Computed values

formula  system  functional  remark  threshold H ion energy for any lasting displacement damage [eV]  threshold He ion energy for any lasting displacement damage [eV]  threshold B ion energy for any lasting displacement damage [eV]  threshold F ion energy for any lasting displacement damage [eV]  threshold Ar ion energy for any lasting displacement damage [eV]  threshold As ion energy for any lasting displacement damage [eV]
BN  recoiling N atom, hexagonal BN structure, bonded to 3 B, 192-atom cell at 0 K, at r2SCAN+rVV10's lattice, kicked along [-0.1 -0.52 0.62 1], 77° from pointing at a bonded neighbour, on a line that passes 1.2 Å from the B atom 3.0 Å ahead  r2SCAN molecular dynamics  not checked against measurements; from the kinematics of one head-on collision with a free atom  94.6  34.3  24.1  24.3  30.8  44.6
molybdenum disulphide (MoS$_{2}$)  Mo knock-on, 2H stacking, PKA with 6 bonded S, 150-atom cell, 0 K, lattice from r2SCAN+rVV10, launched along [-1 0.52 0.48 0.11] (36° from a bonded neighbour), path 0.9 Å from the Mo atom 3.0 Å in front  r2SCAN molecular dynamics  not checked against measurements; from the kinematics of one head-on collision with a free atom  756  202  85.4  56.4  37.5  31.6
hafnia (HfO$_{2}$)  O knock-on, monoclinic baddeleyite, a < b < c, β = 99°, PKA coordinated by 3 Hf, 192-atom supercell at 0 K, recoil direction about 3° from [100] and 34° from the direction to a bonded neighbor, impact parameter 1.1 Å to the O atom 2.8 Å ahead  r2SCAN molecular dynamics  this method missed its lab check in oxides; from the kinematics of one head-on collision with a free atom  117  40.6  27.0  26.2  31.8  44.8